Calculated properties

Pb2TeSe6 in C2/m; DFT (r2SCAN); ΔE_f -0.16 eV per atom